compound	case	method	highest harmonic wavenumber [cm-1]
uncharged aqueous species [Hg(CH$_{2}$N$_{5}$)(OH)(H$_{2}$O)]	T-shaped, singlet, ligand bound by 1 ring N; ligand, in any protonation state: 5-aminotetrazolate	B3LYP-D4/C-PCM with no outer waters	3845
uncharged aqueous species [Cd(C$_{6}$H$_{6}$O$_{7}$)(H$_{2}$O)$_{3}$]	distorted octahedral, singlet, ligand bound by 1 alcohol OH and 2 carboxyl O, protonated at carboxyl O and coordinated alcohol O; ligand, in any protonation state: citrate	B3LYP-D4/C-PCM with no outer waters	3826